{"compound": "orthorhombic Np2Rb3O5F2", "space_group": "No. 65", "method": "r2SCAN+U", "volume [Å³ per atom]": 18.3}